compound & symmetry & functional & effective mass of electrons in the (001) plane [m_e] & electron effective mass along c [m_e] \\
\hline
GaBiO3 & R-3, #148 & r²SCAN+rVV10 & 0.88 & 2.0 \\